Calculated properties

Within transition-state theory on rev-vdW-DF2//r2SCAN+rVV10, the reaction MoCl5 → MoCl4* + Cl* at a full inhibitor layer of pyridine (bound by pyridine → C5H4N* + ½ H2; 4.7 per nm²) on W (110), bare (10 Pa gas pressure, 1.48 nm² cell) (remark: not checked against measurements; each molecule is taken to wait as the bound ion; from a constrained structure, not a true saddle; the inhibitors move aside, over an unknown barrier; the top may be a constrained point on the way into the layer; with estimated vibrations) is found to have a log10 of the rate constant of the reverse reaction in s⁻¹ at 400 °C of 9.1. the NiSi(010) slab with one O atom substituted at the Si site 3.3 Å below its Ni/Si-terminated surface (unit cell with b < a < c, O leaves the site during geometry optimization) was studied in RPBE on rescaled rev-vdW-DF2 geometries (remark: the same calculation in rev-vdW-DF2 missed its lab check on pure metals), where its formation energy of substitutional O on the Si site relative to H$_{2}$O(g) − H$_{2}$(g) and Si(s) equals 3.20 eV and its impurity segregation energy, E(this site) − E(same site type 5.0 Å deep) equals -0.11 eV. Within r2SCAN molecular dynamics, the recoil ejection of SiH from the surface of hydrogen-terminated Si$_{0.5}$Ge$_{0.5}$ (100) in the 2×1 reconstruction with singly capped dimer atoms (COM kick to SiH along the outward normal, E$_{recoil}$ = 8.318 eV, 3 Si-Ge bonds to slab, group's Si at depth 1.47 Å from topmost atom, A$_{cell}$ = 1.22 nm², T = 0 K, one run) is found to have a SiH height at 7.36 fs relative to its initial position of 0.53 Å, a SiH height at 15.29 fs relative to its initial position of 1.05 Å, a SiH height at 24.3 fs relative to its initial position of 1.52 Å, a SiH height at 35.74 fs relative to its initial position of 2.00 Å, a SiH height at 50.16 fs relative to its initial position of 2.51 Å and a SiH height at 68.51 fs relative to its initial position of 3.06 Å. Within HSE06-D3(BJ)//r2SCAN+rVV10, the reaction O-H* + BCl3 → O-BCl2* + HCl (first ligand exchange) on Ge(100)-(2×1), with one OH and one H on each dimer, and every OH on the same side of the row (1.28 nm² cell) (remark: not checked against measurements) is found to have a precursor-state adsorption energy before reaction (negative = bound) of -1.51 eV, a reaction energy ΔE, separated reactants → separated products of -0.84 eV, a reaction energy from separated reactants to adsorbed products, before desorption of -1.09 eV and an energy of desorption of the gaseous product of 0.25 eV. the wet-etch step in which HF$_{2}$⁻(aq) cleaves the Zn-O bond of Zn(OH)(H$_{2}$O)$_{2}$-OGa(OH)$_{2}$(H$_{2}$O) (a cluster standing in for IGZO, ITO or another oxide of In, Ga, Zn or Sn) (3 added explicit waters, c(etchant) = 1 mol/L, via initial addition of the new group to the metal) was studied in ωB97M-V/SMD//B3LYP-D4 (remark: this method missed its lab check; includes the metal's uptake of water; the metal may hold too few waters; forms with a further bridge, which can be much lower, were left out), where its electronic energy of the post-reaction complex with respect to the separated reactants equals -103.5 kJ mol⁻¹. NH adlayer on the Si-terminated Mo$_{3}$Si (110) facet (in-plane cell area 1.35 nm²) was studied in r2SCAN+rVV10//rev-vdW-DF2 (remark: not checked against measurements; the surface itself rearranges), where its mean energy of formation per adsorbate from NH$_{3}$(g) and H$_{2}$(g) at 11.8 per nm² equals -0.30 eV, its mean energy of formation per adsorbate from NH$_{3}$(g) and H$_{2}$(g) at 13.3 per nm² equals -0.23 eV, its mean energy of formation per adsorbate from NH$_{3}$(g) and H$_{2}$(g) at 14.0 per nm² equals -0.19 eV, its mean energy of formation per adsorbate from NH$_{3}$(g) and H$_{2}$(g) at 14.8 per nm² equals -0.18 eV, its mean energy of formation per adsorbate from NH$_{3}$(g) and H$_{2}$(g) at 15.5 per nm² equals -0.14 eV and its mean energy of formation per adsorbate from NH$_{3}$(g) and H$_{2}$(g) at 16.3 per nm² equals -0.03 eV. Within ωB97M-V/SMD//B3LYP-D4 with no outer waters, [NbOF$_{2}$(OH)(H$_{2}$O)$_{2}$] in aqueous solution (six-coordinate, distorted octahedral, singlet spin state) is found to have a HOMO level of -11.430 eV, an ε$_{LUMO}$ (orbital may be diffuse) of 0.617 eV, a gas-to-solution transfer energy (continuum solvent model) of -145.8 kJ mol⁻¹ and a net dipole moment of 13.11 D. Aluminum incorporated on the silicon sublattice (Al$_{\mathrm{Si}}$) in sinoite (Si$_{2}$N$_{2}$O) (charge +1, spin 1, about C1 symmetry, nucleus: Si with 1 O at 1.60 Å and 3 N at 1.70 to 1.77 Å, 1.77 Å from the atom with the most spin) was studied in HSE, where its net spin within the atom's Voronoi cell equals -0.004 electrons, its N$_{s}$↑ − N$_{s}$↓ in the atom's PAW sphere equals -0.003 electrons, its atomic p spin population ρ$_{p}$ (PAW sphere) equals -0.009 electrons and its atomic d spin population ρ$_{d}$ (PAW sphere) equals 0.002 electrons. Within GGA-PBEsol, the Σ3 (112)[1-10] symmetric tilt grain boundary in fluorite NiSi2 (remark: not checked against measurements) is found to have a grain boundary formation energy of 0.587 J/m^2. A full inhibitor layer of aniline (bound by aniline → C6H6N* + ½ H2) on bare Cu(100) (1.01 nm² cell, 3.9 molecules per nm²) was studied in rev-vdW-DF2//r2SCAN+rVV10 (remark: r2SCAN+rVV10 missed its lab check on layers' densities and losses), where its mean ΔE$_{rxn}$ per molecule equals -0.51 eV and its re-adsorption reaction energy of the least strongly bound molecule equals -0.56 eV. Within HSE, the aluminum interstitial (Al$_{\mathrm{i}}$) in 2H-MoS$_{2}$ (P6$_{3}$/mmc, No. 194) (remark: a further charge may be stable; a charge may not be stable; a lower state may be missing; this method missed its lab check) is found to have a q$_{max}$ (stable charge states) of 3 e. Within transition-state theory on rev-vdW-DF2//r2SCAN+rVV10, the reaction O-H* + MoCl5 → O-MoCl4* + HCl at a full inhibitor layer of aniline (bound by aniline + OH* → C6H6N* + H2O; 2.3 per nm²) on hydroxylated m-ZrO$_{2}$($\bar{1}$11) with 4.5 × 10¹⁴ bridging OH/cm² (10 Pa gas pressure, 1.33 nm² cell) (remark: not checked against measurements; from a constrained structure, not a true saddle; the separated products may be too high; with estimated vibrations) is found to have a log10 of the net turnover frequency in s⁻¹ at 250 °C, neglecting competing reactions of 0.4, a log10 of the net turnover frequency in s⁻¹ at 400 °C, neglecting competing reactions of 0.8 and a log10 of the net turnover frequency in s⁻¹ at 550 °C, neglecting competing reactions of 0.6. Within r²SCAN, body-centered cubic Ta (relaxed using the r2SCAN functional) is found to have a Sharvin conductance per unit area through the (001) plane of 1.77 ×10¹⁵ S/m², a Sharvin conductance per unit area through the (110) plane of 1.71 ×10¹⁵ S/m² and a Sharvin conductance per unit area through the (111) plane of 1.72 ×10¹⁵ S/m². Within PBE0-D3(BJ)//ωB97X-D3(BJ), the gas-phase ion-pair formation e⁻ + ZrCp(NMe2) → Zr(NMe2)⁺ (rearranged) + Cp⁻ + e⁻ (remark: not checked against measurements) is found to have a thermochemical threshold E$_{th}$(0 K) of 8.34 eV. CCCCC on Ni-terminated δ-Ni$_{2}$Si(100), axes b < a < c was studied in r2SCAN+rVV10//rev-vdW-DF2 (remark: the same calculation in rev-vdW-DF2 missed its lab check), where its ΔE$_{form}$ (ref. CH$_{4}$(g) and H$_{2}$(g)) equals 10.64 eV. An O atom (neighbours Zn at 1.91 Å (which has 4 O), In at 2.14 Å (6 O), In at 2.18 Å (5 O), In at 2.25 Å (6 O)) in amorphous phase of In-Ga-Zn-O with 2:2:1 cation stoichiometry (pristine, quenched model 1, 1 eV broadening, energies calibrated against the measured ZnO peak) was studied in r2SCAN with a full core hole (remark: such values missed their lab check; a learned potential made the glass), where its O K-edge XANES onset energy at σ = 0.25 Mb equals 531.69 eV, its normalized first moment of the O K-edge XAS spectrum over 528–548 eV equals 538.68 eV, its O K-edge XAS peak position (1st of 3 peaks) equals 533.6 eV, its hν at the 2nd of 3 O K-edge absorption maxima equals 538.5 eV and its energy of the 3rd of 3 absorption maxima at the oxygen K edge equals 545.0 eV. Within RPBE on rescaled r2SCAN geometries, the oxygen interstitial (O$_{\mathrm{i}}$) in Pt (Fm$\bar{3}$m, No. 225) (preferred site, O with 4 Pt nearest neighbors, H$_{2}$O as O source and H$_{2}$ as by-product) (remark: the same calculation in r2SCAN missed its lab check on heats of solution; run without spin, though r2SCAN would give the crystal moments) is found to have a heat of solution without zero-point correction of 4.15 eV and a ZPE-corrected solution energy (ZPE from r2SCAN) of 3.96 eV. thermal ALD of IrSi on Si-terminated IrSi(011) (axes b < a < c) from Ir(acac)3, then SiH4, then H2 (doses: 10 Pa for 2 s then 100 Pa for 10 s then 100 Pa for 10 s, with 5 s purges, acac: acetylacetonate) was studied in a mean-field microkinetic model on optB88-vdW//rev-vdW-DF2 (worse than guessing on published processes) (remark: this model missed its lab check; growth from the precursor alone may be false; the model has no sink for the precursor's carbon, so any that stays limits growth; unlimited, CVD-like growth from an endless supply of gas, off the film's composition, with solid SiO2 favoured), where its net areal density of Ir atoms added per cycle at 400 °C equals 6.6 atoms/nm² and its net areal density of Si atoms added per cycle at 400 °C equals 11 atoms/nm². The O atom (of those within 4 Å) whose 1s level changes most at interstitial H (charge -1) in amorphous InGaZnO4 was studied in r²SCAN (remark: such values missed their lab check; a learned potential made the glass; some sites aren't minima in HSE06; some sites include a lasting rearrangement of the glass; most sites probably have a lower form), where its 63-site mean of the magnitude of C_Q = eQV_zz/h for O-17 equals 3.55 MHz, its minimum magnitude of the ¹⁷O quadrupolar coupling constant C_Q over 63 sites equals 1.09 MHz, its maximum magnitude of the ¹⁷O quadrupolar coupling constant C_Q over 63 sites equals 6.10 MHz, its spread (1 s.d.) in the absolute value of the nuclear quadrupole coupling constant C_Q of ¹⁷O among 63 sites equals 1.34 MHz, its mean magnitude of the ¹⁷O quadrupolar coupling constant C_Q over the 3 sites coordinated by 2 Ga and 1 Zn equals 5.25 MHz and its mean magnitude of the ¹⁷O quadrupolar coupling constant C_Q over the 4 sites coordinated by 1 Ga and 2 Zn equals 3.75 MHz. an O vacancy near the interface of amorphous HfO2 on amorphous SiO2 (5.4 Å into the amorphous SiO2 from interface 1, total charge 0, reaction: Si-Si + H2 → Si-H + H-Si) was studied in r²SCAN (remark: one path at one site in one model; not checked against measurements), where its ΔE$_{IS}$ vs. neutral site + H$_{2}$(g) equals -0.04 eV and its E$_{TS}$ relative to neutral site + H$_{2}$(g) equals 3.26 eV. 1/4 ML O on Ir(111) was studied in RPBE (remark: the added element's arrangement is assumed), where its E$_{vac}$ − E$_{F}$ equals 5.51 eV. Within HSE, arsenic incorporated on the oxygen sublattice (As$_{\mathrm{O}}$) in quartz (SiO$_{2}$) (P3$_{2}$21, No. 154) (total magnetization (μB): 1 for q = +2, 0 for q = +1, metastable minimum for q = +1) (remark: it has rearranged away from the named sites; a lower state was found; such values missed their lab check) is found to have a spectral width of the emission at T = 0 K (e⁻ capture, initial q = +2) of 0.60 eV and an emission FWHM at 0 K for hole capture in charge state +1 of 0.59 eV. the aqueous cleavage of the Si-O bond of Si(OH)3-OZr(OH)3 (a cluster model of a silicate of Zr) by HF (3 further explicit waters, etchant at 1 mol/L, associative path) was studied in ωB97M-V/SMD//B3LYP-D4 (remark: this method missed its lab check; the metal has fewer neighbors than in many solids, so may react far more easily than its film; the metal may hold too few waters; forms with a further bridge, which can be much lower, were left out), where its gas-phase electronic contribution to ΔG‡ at 25 °C equals 26.7 kJ mol⁻¹, its implicit solvation term in ΔG‡ (25 °C) equals 30.6 kJ mol⁻¹, its zero-point correction to the Gibbs free energy barrier at 25 °C equals 2.2 kJ mol⁻¹, its thermal contribution to the activation enthalpy (excluding zero-point energy) at 25 °C equals -4.0 kJ mol⁻¹ and its ΔG‡ − ΔH‡ at 25 °C (entropic term, −TΔS‡) equals 9.3 kJ mol⁻¹. an N atom at an interstitial site inside a suspended 2H-MoSe$_{2}$ monolayer was studied in rev-vdW-DF2 (remark: the same atoms are lower as another defect; not checked against measurements), where its binding energy of the free neutral atom to the sheet (positive if bound) equals 2.44 eV.